Simulation summary

Calculations on the (10-10) surface of LaIrSn (P-62m) (19.3 Å film) with HSE06 hybrid DFT yield a calculated Eg of 0.00 eV.

With HSE06 hybrid DFT, we obtain for a neutral Mo antisite on the Ga site (Mo_Ga) in Mo₆PtGa (Pm3̄) (32-site supercell, all Δμ = 0 relative to the elemental phases) (remark: doubtful: it includes the strain energy of another functional's geometry) a defect formation energy of 1.62 eV.

Calculations on the (110) facet of Rh₅CoAl₄ (P4/mmm) (t_film = 6.3 Å) with N12 yield a DOS near EF (about ±0.2 eV) of 0.721 states/eV per atom, a spin polarization near EF of -25.85 % and a highest spin magnetic moment among all atomic sites of 1.956 Bohr magnetons.

With r2SCAN meta-GGA, we obtain for Ti₅Ni₆Al (Immm) a DOS near EF (about ±0.4 eV) of 1.014 states/eV per atom.

With HSEsol, we obtain for a Fe substitutional on Mo (Fe_Mo) (site 2 of 4) in a sheet of TiMo₄S₈Se₂ (1/8 substitution) (remark: doubtful: the run may have ended in a false, metastable or unconverged electronic or spin state) an ionization potential (IP) of 5.54 eV.

With HSE06 hybrid DFT, we obtain for CaAuF₄ (I4/mcm) (remark: doubtful: the average over energy may be far from the value at the Fermi level itself, and can even change the other way) a DOS near EF (about ±0.4 eV) of 0.416 states/eV per atom.

With GGA-PBEsol, we obtain for PdPt₃O₂Cl₄ (C2/m) a CBM effective mass of 1.15 m_0.

With PET-OMAD-S (machine-learned potential), we obtain for Sr₄AlGa₅ (Amm2) a volume of 27.3 Å³/atom.

With HISS, we obtain for a (101̄0) surface slab of PtAg₅ (~13 Å slab cut parallel to {11-20} of the hexagonal parent structure, with Hg occupying the outermost Ag sites) a DOS near EF (about ±0.2 eV) of 0.234 states/eV per atom.

With PET-OMat-S (machine-learned potential), we obtain for the (100) surface of SrCo2GeN (Cmcm) (3.9 Å film) a specific surface energy of 1.09 J/m2.

With DFT-LDA, we obtain for a neutral O vacancy defect (Vac_O) in CsO₄Br (I4₁/amd) (24-site supercell) a calculated largest gap near EF of 3.098 eV and a calculated highest occupied to lowest unoccupied eigenvalue gap of 3.098 eV.

Calculations on MnPd₉Ga₂ (P4/mmm) with GGA-PBEsol (remark: not the ground state) yield a DOS near EF (about ±0.4 eV) of 0.771 states/eV per atom, a spin polarization near EF of 6.83 % and a highest spin magnetic moment among all atomic sites of 3.748 Bohr magnetons.

Calculations on a neutral Pd antisite on the Co site (Pd_Co) in La₂CoPdC (P4/mmm) (30-site supercell) with SOGGA yield a DOS near EF (about ±0.4 eV) of 0.540 states/eV per atom.

Calculations on Ti₂CSb (R3̄m) with GGA-PBEsol yield a min. optical phonon freq. at Γ (imag. as negative) of 97.24 cm⁻¹.

Calculations on the (110) surface of MgZrRuRh (F-43m) (6.7 Å film) with HSE03 (remark: doubtful: it includes the strain energy of another functional's geometry) yield a specific surface energy of 2.04 J/m2.

Calculations on KRbAl2As2O (P-1) with HSE06 hybrid DFT yield a calculated Eg of 2.65 eV.

Calculations on Tl₂ReCl₂Br₄ (C2/m) with HLE16 (remark: not the ground state; doubtful) yield a directional harmonic mean hole mass ⟨1/mh*⟩⁻¹ of 2.763 m_0.

Calculations on a neutral Ga antisite on the N site (Ga_N) (next to 1 Ga) in Ca₂InGaN₂ (P4mm) (24-site supercell) with MVS yield a DOS near EF (about ±0.4 eV) of 0.189 states/eV per atom.

With DFT-LDA, we obtain for the (110) facet of MnP-type IrSi (Pnma) (t_film = 9.8 Å) (remark: doubtful: it includes the strain energy of another functional's geometry) a specific surface energy of 2.58 J/m2.

With HISS, we obtain for Mg₃ZrIr₄ (P4/mmm) a DOS near EF (about ±0.4 eV) of 0.270 states/eV per atom.

Calculations on a (100) film of YAl3O6 (about 10 Å thick (on the ordered crystal's own axes), with In for the outermost Al) with GGA-PBEsol yield a minimum distance d_min from a substitution site to any atom in the rest of the slab of 1.927 angstrom.

Calculations on a neutral S vacancy defect (Vac_S) (site 3 of 3) in Hf₂Zr₂S₃Se₅ (P1) (24-site supercell) with TASK yield a total spin magnetic moment of the cell of 1.987 Bohr magnetons and a highest spin magnetic moment among all atomic sites of 0.502 Bohr magnetons.

Calculations on the (001) facet of PtPd₈Sn₂ (Immm) (t_film = 5.9 Å) with GGA-PBEsol (remark: doubtful) yield a DOS near EF (about ±0.2 eV) of 0.860 states/eV per atom.

With r2SCAN meta-GGA, we obtain for the (101̄0) facet of ReB2-type RuB₂ (t_film = 10.0 Å) a nearest-neighbor distance averaged over all atoms of 1.917 angstrom, a separation of the film's two opposite outermost atomic planes of 8.152 angstrom and a minimum atomic pair distance r_min of 1.737 angstrom.